Calculated properties

Si2Te3 (C2), (001) surface by r²SCAN -> ionization potential 5.30 eV
rhombohedral NaSnN (R3m), (112̄0) slab by r2SCAN+rVV10 -> ionization potential 3.86 eV